{"formula": "Ga₂Al₅P₇", "sg": "#44", "case": "neutral native Al interstitial, 28-atom supercell, referenced to the pure elements", "xc": "optB86b-vdW", "remark": "doubtful: it includes the strain energy of another functional's geometry", "formation energy [eV]": 3.9}
{"formula": "V₆GeAs", "sg": "#200", "xc": "PET-OMat-S (machine-learned potential)", "volume [Å³ per atom]": 13}
{"formula": "6R-tantalum diselenide", "case": "Zr at the Ta position (site 1 of 2), 1 out of 8", "xc": "HSE06", "remark": "doubtful: it includes the strain energy of another functional's geometry", "substitution energy [eV]": -1.6}
{"formula": "Hf2Ti3Rh", "sg": "R-3m", "xc": "optPBE-vdW", "density of states within about 0.4 eV of the Fermi level [states/eV per atom]": 1.220}
{"formula": "Mg₃TaPd₄", "sg": "#123", "case": "(110)-oriented surface, 10.3 Å slab", "xc": "PBEsol", "surface energy [J/m²]": 1.6}
{"formula": "Pu₃Ga", "sg": "#221", "case": "(111)-oriented surface, 5.1 Å slab", "xc": "PBEsol", "remark": "not the ground state", "surface energy [J/m²]": 1.3}
{"formula": "K2SnBr4", "sg": "C2/m", "case": "(100) surface, 12.4 Å film", "xc": "N12", "ionization potential [eV]": 6.1}
{"formula": "Rh5CuAl4", "sg": "P4/mmm", "case": "(110) surface, 4.2 Å film", "xc": "r²SCAN", "calculated band gap [eV]": 0.0}
{"formula": "CuCo₃Ni₂S₈", "sg": "#160", "case": "neutral Ni vacancy defect (6-fold site), 28-atom simulation cell", "xc": "LDA", "density of states within about 0.4 eV of the Fermi level [states/eV per atom]": 0.610}
{"formula": "In3GaAl2P6", "sg": "Pm", "case": "neutral P vacancy (site 5 of 6), 24-atom cell", "xc": "LAK", "remark": "doubtful", "net spin moment of the cell [μB]": 1}
{"formula": "L12 titanium trialuminide", "case": "Ta at the Ti position, 1 out of 8", "xc": "SevenNet-0 (machine-learned potential)", "substitution energy [eV]": 0.4}
{"formula": "KMnVF₆", "sg": "#149", "case": "(112̄0)-oriented surface, 10.9 Å slab", "xc": "r2SCAN+rVV10", "electron affinity [eV]": 4.2}